Simulation summary

CaCd (Pnma) (on the lattice of CaZn) was studied in r²SCAN, where its mean distance to the nearest neighbour equals 2.989 Å and its mean distance from the Cd site to its 2 nearest neighbours equals 2.857 Å.

the Ca-Pt-Al compound Ca2Pt2Al (Immm, orthorhombic) was studied in GGA-PBEsol, where its density of states within about 0.2 eV of the Fermi level equals 0.429 states/eV per atom.

AlB2N2P (P3m1, trigonal) (at 4 GPa) was studied in WC (remark: doubtful: the gap is so narrow that the bands may be crossed or inverted), where its calculated smallest direct gap equals 0.977 eV.

Within GGA-PBEsol, the barium silver manganese telluride BaAg2MnTe4 (I222, orthorhombic) is found to have a density of states within about 0.2 eV of the Fermi level of 0.354 states/eV per atom, a spin polarisation near the Fermi level of 57.41 % and a largest spin moment on one atom of 3.434 μB.

C3H5AuClN (P21/m, monoclinic) (at 2 GPa) was studied in MACE-MPA-0+D3(BJ) (machine-learned potential), where its lowest optical phonon at the zone centre (negative if imaginary) equals 30.42 cm⁻¹.

Within HISS, the uranium iron silicide UFe4Si4 (I4/m, tetragonal) (remark: not the ground state) is found to have a net moment of 0.3 μB per atom.

the manganese cobalt germanide MnCo2Ge (Fm-3m, cubic) (-3% biaxial strain in the (001) plane) was studied in PET-OMat-S (machine-learned potential), where its energy relative to the unstrained cell equals 14.72 meV/atom and its mean in-plane stress, positive in tension equals -6.222 GPa.

the strontium zirconium bismuth oxide Sr2ZrBiO6 (P21/c, monoclinic) (-0.75% uniaxial strain along [010]) was studied in MACE-MPA-0 (machine-learned potential), where its energy relative to the unstrained cell equals 0.396 meV/atom and its uniaxial stress, positive in tension equals -1.109 GPa.

the Ti-Nb-Ru compound Ti3NbRu2 (P4/mmm, tetragonal) was studied in HSE, where its bulk modulus equals 196 GPa.

the Zr-Nb-Fe compound Zr2NbFe2 (Immm, orthorhombic) was studied in r²SCAN, where its energy of formation equals 0.1 eV per atom.

Ni8AuCoSn2 (P3m1) was studied in GGA-PBEsol, where its volume equals 12 Å³ per atom.

hexagonal close-packed V was studied in r²SCAN, where its density of states within about 0.2 eV of the Fermi level equals 1.718 states/eV per atom, its mean Fermi velocity equals 3.148 10⁵ m/s and its energy relative to the bcc structure equals 265.7 meV/atom.

Within revTPSS, ilmenite-type ZnTiO3 (R-3) (+0.5% uniaxial strain along [0001]) is found to have a calculated band gap of 3.3 eV. In the lab, unstrained ZnTiO3 (R-3) shows a band gap of 3.06 eV.

orthorhombic CuGeO3 (+4.5% shear strain between [001] and [100]) was studied in optB88-vdW, where its net moment equals 0.2 μB per atom.

the strontium ruthenium iron selenide Sr2RuFeSe6 (C2/m, monoclinic) was studied in OFR2 (remark: not the ground state; doubtful: it includes the strain energy of another functional's geometry), where its energy of formation equals -0.8 eV per atom.

Within LC-ωPBE, Cd4SSe2Te (Amm2, orthorhombic) (at 2 GPa) is found to have a calculated band gap of 5.7 eV.

CS2 (Pnma, orthorhombic) (at 1 GPa) was studied in HSE06+D3, where its lowest optical phonon at the zone centre (negative if imaginary) equals 28.47 cm⁻¹.

Within rVV10, C4F4S3 (P-1, triclinic) is found to have a volume of 16 Å³ per atom.

Within GGA-PBEsol, Pt4SiGe3 (Pmm2) (on the lattice of Sn4SiGe3) is found to have a calculated band gap of 0.0 eV.

IrTi7 (Fmmm) was studied in r²SCAN, where its volume equals 17 Å³ per atom.

Hf2Ir2CoNiAl2 (P-4m2) (+2% uniaxial strain along [100]) was studied in PBEsol+DMFT, where its largest lasting moment of a d shell in the paramagnet equals 0.726 μB, its largest instantaneous moment of a d shell equals 1.527 μB and its mass enhancement of the quasiparticles equals 1.823.

InHgTeI (P3m1, trigonal) (+0.8% biaxial strain in the (0001) plane) was studied in rVV10, where its mean electron mass equals 0.17 electron masses.

the strontium cobalt germanide Sr2CoGe (R3m, rhombohedral) (-2% uniaxial strain along [0001]) was studied in r²SCAN, where its lattice constant a equals 4.156 Å, its lattice constant c equals 24.33 Å, its density equals 4.200 g/cm³, its mean distance to the nearest neighbour equals 2.785 Å, its shortest distance from Sr to its first shell of neighbours equals 3.171 Å and its longest distance from Sr to its first shell of neighbours equals 3.173 Å.

Within HSE, the gadolinium copper aluminum germanide GdCuAl4Ge2 (R-3m, rhombohedral) is found to have a net moment of 0.9 μB per atom.